DFT results

1. La3ScO6 (Pm, No. 6): vdW-DF (remark: doubtful: it includes the strain energy of another functional's geometry) formation energy per atom -3.8 eV/atom
2. Ba2TiVS6 (P-3m1, No. 164), ε = +1.5% along [11-20], all other strain components zero: DFT (PBEsol) strain energy 1.088 meV atom⁻¹, axial stress under uniaxial loading (tensile positive) 1.272 GPa
3. SnGeSc2Te5 (R3m, No. 160): optB88-vdW calculated energy band gap 0.0 eV
4. La2ScBiO6 (Fm-3m, No. 225): MACE-MPA-0 (machine-learned potential) average volume per atom 15 Å³/atom
5. MnPtPdNi (Pmmm), +3.6% shear strain between [001] and [100]: PW91 net spin moment 1.2 μB per atom
6. Sr2TiMnO6 (Fm-3m, No. 225): DFT-LDA cell length a 7.592 Å, theoretical density 5.678 g/cm3, avg. NN distance rNN 2.036 Å, distance from titanium to the closest atom in its first coordination shell 1.929 Å, maximum first-shell bond length around titanium 1.929 Å
7. TlScS2 (P63/mmc, No. 194), under biaxial strain of +1% in the (0001) plane: DFT (PBEsol) strain energy 1.469 meV atom⁻¹, mean in-plane stress (negative in compression) 1.046 GPa
8. GaAlN2 (P-6m2, No. 187): DFT (PBEsol) lowest ω_opt(Γ) (< 0 if imaginary) -287.9 1/cm
9. LiCd (R-3m, No. 166): DFT (PBEsol) theoretical density 5.293 g/cm3, avg. NN distance rNN 2.959 Å, cell length a 3.003 Å, lattice parameter c 14.39 Å, mean bond length between the Li site and its 6 nearest neighbours 2.959 Å
10. NaY2Zn8In (Pmm2, No. 25): DFT (PBE) maximum first-shell bond length around zinc 3.221 Å
11. MnP-type NiSi (Pnma), +3% biaxial strain in the (001) plane, other dimensions held: DFT (PBE) average DOS within approximately ±0.2 eV of the Fermi level 0.274 states/eV per atom, strain energy 25.70 meV atom⁻¹, mean in-plane stress (negative in compression) 10.36 GPa
12. ZrNi2Sb (P63/mmc, No. 194): SevenNet-0 (machine-learned potential) formation energy per atom -0.6 eV/atom
13. zinc-blende InAs (F-43m), -4.5% biaxial strain in the (001) plane: RPBE lowest ω_opt(Γ) (< 0 if imaginary) 201.7 1/cm
14. Cs2KInI6 (Fm-3m), -2.4% biaxial strain in the (001) plane: r2SCAN meta-GGA (remark: doubtful) direction-averaged hole mass mh (harmonic mean) 1.095 m_0
15. ilmenite-type LiNbO3 (R-3): HSE06@PBE calculated direct band gap 5.894 eV [observed: LiNbO3 (R3c): smallest direct gap 4.3 eV (single crystal, 298 K, direct transition)]
16. MoWO6 (P4mm, No. 99), uniaxial strain ∥ [110]: -1.2%: GW (G0W0 from PBE) (remark: doubtful: the cells may differ in a second way, such as a distortion that only some of them made, so their differences needn't come from the stated change) calculated direct band gap 1.036 eV